Hf3TaS2Te6 (P2/m, No. 10) | r2SCAN+D3(BJ) | bulk elastic modulus 28 GPa